Crystal & Case & Theory & Remark & Result \\
\hline
SiH3SiH2 adsorbed on Si-terminated CoSi2(111) precovered with 0.7 iPr-dad per nm² & 1.49 nm² cell, iPr-dad: 1,4-diisopropyl-1,4-diazabutadiene & RPBE//rev-vdW-DF2 & the same calculation in rev-vdW-DF2 missed its lab check on clean surfaces & formation energy (against SiH4(g) and H2(g)) -0.31 eV \\
W replacing Hf near the interface of amorphous HfO2 on a single WSe2 layer & 3.4 Å into the amorphous HfO2 from interface 1, at a site bonded to 6 O, Fermi level at the VBM of monolayer WSe2, against bcc W and hcp Hf & HSE06+D3(BJ) & one site in one model; a hybrid's energy for a metal is a doubtful reference; not checked against measurements & formation energy (charge +2) 4.28 eV; formation energy (charge +1) 4.88 eV; formation energy (charge 0) 6.14 eV; formation energy (charge -1) 8.18 eV; formation energy (charge -2) 10.79 eV \\
O interstitial in amorphous InGaZnO4 (cooling rate 3 K/ps) & at a site where it rests at charge 0 as a peroxide ion, with O bonded to Ga at 2.01 Å, In at 2.19 Å, In at 2.30 Å, and O bonded to Zn at 1.96 Å, In at 2.42 Å, Fermi level at the conduction band minimum, against ½O2 & DD-PBE0 & a learned potential made the glass; not checked against measurements, and a related check on crystals missed; a single hole may be bound too weakly; one site in one model & formation energy (charge -1) 0.05 eV \\
interstitial H atom in the vicinity of the a-La2O3/a-HfO2 interface & 3.8 Å into the amorphous HfO2 from interface 1, bonded to 1 O at charge +1, bonded to 2 Hf + 2 La at charge -1, Fermi level at the VBM of amorphous La2O3, against H2 molecules & r2SCAN meta-GGA & one site in one model; not checked against measurements & formation energy (charge 0) 2.49 eV \\
CH3C(C)NC(CH2)NC(CH2)CH2 on η2-CuAl(001), Al/Cu termination, axes chosen so that b < c < a & - & r2SCAN+rVV10//rev-vdW-DF2 & the same calculation in rev-vdW-DF2 missed its lab check & formation energy (against CH4(g), NH3(g) and H2(g)) 9.78 eV \\
atomic O adsorbed on Ir(211) precovered with 7.3 CO per nm² & 1.09 nm² cell & rev-vdW-DF2 & this method missed its lab check on clean surfaces; the layer rearranges into a higher form than its reference, and a lower one may exist; the layer has a lower arrangement that the search missed & formation energy (against H2O(g) and H2(g)) 0.25 eV; change in adsorption energy from the clean surface (positive if weaker) 0.46 eV \\
O interstitial in amorphous In-Ga-O (In:Ga = 1:1) & at a site where it rests at charge 0 as a peroxide ion, with O bonded to Ga at 2.00 Å, In at 2.16 Å, and O bonded to In at 2.22 Å, In at 2.34 Å, In at 2.53 Å, Fermi level at the conduction band minimum, against ½O2 & HISS & a learned potential made the glass; not checked against measurements, and a related check on crystals missed; one site in one model; includes a lasting rearrangement of the glass & formation energy (charge -2) -2.27 eV \\
near-interface oxygen vacancy in the a-Al2O3/SnO(001) stack & 4.9 Å into the amorphous Al2O3 from interface 2, at a site bonded to 3 Al, Fermi level at the VBM of SnO, against O2 molecules & HSE06+D3(BJ) & one site in one model; a lower structure may be missing; not checked against measurements & formation energy (charge +2) 6.05 eV \\
H interstitial in amorphous In-Sc-O (In:Sc = 5:1) & mean over sites, Fermi level at the conduction band minimum, against ½H2 & DD-PBE0 & a learned potential made the glass; not checked against measurements & formation energy (charge +1) -0.55 eV; formation energy (charge -1, counting only the hydride at -1) 0.86 eV \\
atomic H adsorbed on Ni/Si-terminated NiSi(111) precovered with 1.9 Me-amd per nm² & 1.54 nm² cell, Me-amd: N,N'-dimethylacetamidinate & r2SCAN+rVV10//rev-vdW-DF2 & the same calculation in rev-vdW-DF2 missed its lab check on clean surfaces; the search may have missed a lower arrangement of the layer & formation energy (against H2(g)) -0.69 eV \\
SiHI2 adsorbed on Ru/Si-terminated CsCl-type RuSi(110) precovered with 12.3 O per nm² & 0.97 nm² cell & rev-vdW-DF2 & this method missed its lab check on clean surfaces; the surface itself rearranges; the layer rearranges into a lower form than its reference; the search may have missed a lower arrangement of the layer; may include a further rebuilding of the surface & formation energy (against HI(g), SiH4(g) and H2(g)) -1.78 eV; change in adsorption energy from the clean surface (positive if weaker) 1.72 eV \\
interstitial H atom in the vicinity of the a-Al2O3/a-Si3N4 interface & 2.3 Å into the amorphous Si3N4 from interface 2, bonded to 1 N at charge +1, bonded to 1 Al + 1 Si at charge -1, Fermi level at the VBM of amorphous Si3N4, against H2 molecules & HSE06 hybrid DFT & one site in one model; its depth differs with its charge; not checked against measurements & formation energy (charge -1) 2.01 eV \\
Ti(CH3NCH2)(N(CH3)2)3 adsorbed on Si/Ti-terminated Ti5Si3(0001) & - & optB88-vdW//rev-vdW-DF2 & the same calculation in rev-vdW-DF2 missed its lab check; the program warned about an electronic state; some starts fell apart, so it may be short-lived & formation energy (against Ti(s), CH4(g), NH3(g) and H2(g)) 2.39 eV \\
Ir(cyclo[CCHCHCHCH]) adsorbed on Al/Ir-terminated IrAl(110) precovered with 4.9 AlCl per nm² & 1.02 nm² cell & optB88-vdW//rev-vdW-DF2 & the same calculation in rev-vdW-DF2 missed its lab check on clean surfaces; the layer rearranges into a higher form than its reference, and a lower one may exist; an adsorbed state may be short-lived & formation energy (against Ir(s), CH4(g) and H2(g)) 5.15 eV; change in adsorption energy from the clean surface (positive if weaker) -1.09 eV \\
(N2)_i in a-GaZnO (Ga:Zn = 1:1) & mean over sites beside voids, Fermi level at the conduction band minimum, against N2 gas & r2SCAN meta-GGA & a learned potential made the glass; not checked against measurements; without dispersion & formation energy (charge 0) 0.83 eV \\
Si-on-Ga substitutional defect near the amorphous SiO2/amorphous InGaZnO4 heterointerface & 0.7 Å into the amorphous InGaZnO4 from interface 2, at a site bonded to 4 O, Fermi level at the VBM of amorphous InGaZnO4, against Si and α-Ga & r2SCAN meta-GGA & one site in one model; not checked against measurements & formation energy (charge +1) -3.56 eV \\
interstitial O near the Ge(001)/GeO2 interface & 1.2 Å into the Ge from interface 1, bonded to 2 Ge at charge 0, bonded to 2 Ge at charge -2, Fermi level at the VBM of Ge, against O2 molecules & HISS & one site in one model; not converged with the cell's size; not checked against measurements & formation energy (charge 0) -2.28 eV \\
interstitial O near the HfO2/GaN(0001) interface & 0.3 Å into the GaN from interface 1, the Ga face, (0001), of GaN against HfO2, bonded to 1 Ga + 1 N at charge 0, bonded to 1 Ga + 2 Hf at charge -2, Fermi level at the VBM of GaN, against O2 molecules & HSE06 hybrid DFT & one site in one model; not checked against measurements & formation energy (charge 0) 0.57 eV \\
near-interface oxygen vacancy in the a-Al2O3/ZnO(11-20) stack & 2.3 Å into the amorphous Al2O3 from interface 2, at a site bonded to 3 Al, Fermi level at the VBM of ZnO, against O2 molecules & HISS & one site in one model; a nearby site is lower; a lower state of another sort isn't counted; not converged with the cell's size; a lower structure may be missing; not checked against measurements & formation energy (charge +2) 0.33 eV \\
Cl interstitial in amorphous Ga2O3 & at a site where it rests at charge -1 as a chloride ion, with Cl bonded to Ga at 2.37 Å, Ga at 2.46 Å, Fermi level at the conduction band minimum, against ½Cl2 & HSE06 hybrid DFT & a learned potential made the glass; not checked against measurements; one site in one model; includes a lasting rearrangement of the glass & formation energy (charge -1) -1.36 eV \\
SiHI2 adsorbed on the Si-terminated TaSi2(10-12) surface precovered with 11.8 Si atoms/nm² & 1.53 nm² cell & r2SCAN+rVV10//rev-vdW-DF2 & the same calculation in rev-vdW-DF2 missed its lab check on clean surfaces & formation energy (against HI(g), SiH4(g) and H2(g)) -2.70 eV \\
O vacancy close to the o-HfO2(100)/a-Al2O3 heterointerface & 0.1 Å into the orthorhombic HfO2 from interface 2, at a site bonded to 1 Al + 2 Hf, Fermi level at the VBM of orthorhombic HfO2, against O2 molecules & HSE06 hybrid DFT & one site in one model; includes a wider rearrangement of the stack; not checked against measurements & formation energy (charge -2) 17.24 eV \\
Al(CH3)3Cl adsorbed on the Al-terminated Ni2Al3(10-11) surface & - & optB88-vdW//rev-vdW-DF2 & the same calculation in rev-vdW-DF2 missed its lab check; some starts fell apart, so it may be short-lived & formation energy (against Al(s), CH4(g), HCl(g) and H2(g)) -1.24 eV \\
Si vacancy near the HfO2/Si(001) interface & 1.7 Å into the Si from interface 1, the upper (001) face of Si against HfO2, at a site bonded to 4 Si, Fermi level at the VBM of Si, against Si & r2SCAN meta-GGA & one site in one model; the defect moves or rebonds away from this site; includes a wider rearrangement of the stack; not converged with the cell's size; not checked against measurements & formation energy (charge 0) 2.34 eV \\